1. ScGaN<sub>2</sub> [No. 38]: DFT-HSE06 calculated band gap 1.95 eV
2. Fe6ZnGe [P4/mmm], +1.6% biaxial strain in the (001) plane: OFR2 density of states within about 0.2 eV of the Fermi level 0.443 states/eV per atom, spin polarisation near the Fermi level -43.19 %, largest spin moment on one atom 2.528 μB